Simulation summary

Crystal & Symmetry & Case & Theory & Remark & Result \\
\hline
wurtzite AlN & P63mc & Li on Al's site next to O on N's site, charge +1, spin 1, about Cs symmetry, nucleus: Li with 1 O at 1.94 Å and 3 N at 1.98 to 2.17 Å, part of the defect, 2.17 Å from the atom with the most spin & HSE & - & ⁷Li isotropic hyperfine coupling constant -1.20 MHz; lithium-7 axial hyperfine parameter (A∥ − a_iso)/2 -1.72 MHz; ⁷Li quadrupolar coupling constant C_Q 0.22 MHz; η 0.79; net spin within the atom's Voronoi cell 0.079 electrons; p-projected spin magnetization within the atom's PAW sphere 0.010 electrons \\
monoclinic HfO2 & P2_1/c & Li in an interstitial position paired with N replacing O, charge -1, spin 1/2, on the O site with 4 Hf at a mean 2.20 Å, about C1 symmetry, nucleus: Li with 3 O at 1.81 to 2.03 Å, 1 N at 2.04 Å and 6 Hf at 2.51 to 2.81 Å, part of the defect, 2.8 Å from the atom with the most spin & HSE & this charge is never the stable one & ⁷Li isotropic hyperfine coupling constant 43.6 MHz; lithium-7 axial hyperfine parameter (A∥ − a_iso)/2 3.38 MHz; ⁷Li quadrupolar coupling constant C_Q -0.12 MHz; net spin within the atom's Voronoi cell 0.157 electrons; site-projected net spin of s character (PAW sphere) 0.005 electrons; p-projected spin magnetization within the atom's PAW sphere 0.013 electrons \\
wurtzite GaN & P6_3mc & Li in an interstitial position paired with Fe replacing Ga, charge 0, spin 2, about Cs symmetry, nucleus: Li with 3 N at 1.89 to 1.98 Å, 1 Fe at 2.33 Å and 5 Ga at 2.34 to 2.45 Å, part of the defect, 2.33 Å from the atom with the most spin & DD-PBE0 on HSE06 geometries & - & ⁷Li isotropic hyperfine coupling constant -0.54 MHz; lithium-7 axial hyperfine parameter (A∥ − a_iso)/2 2.02 MHz; ⁷Li quadrupolar coupling constant C_Q -0.28 MHz; net spin within the atom's Voronoi cell 0.000 electrons \\
β-Ga2O3 & - & H in an interstitial position paired with Li replacing Ga, charge +1, spin 1, on the Ga site with 4 O at a mean 1.84 Å, about Cs symmetry, nucleus: Li with 4 O at 1.84 to 1.96 Å and 1 H at 2.11 Å, part of the defect, 1.88 Å from the atom with the most spin & DD-PBE0 on HSE06 geometries & - & ⁷Li isotropic hyperfine coupling constant -3.65 MHz; lithium-7 axial hyperfine parameter (A∥ − a_iso)/2 1.56 MHz; ⁷Li quadrupolar coupling constant C_Q 0.18 MHz; net spin within the atom's Voronoi cell -0.006 electrons \\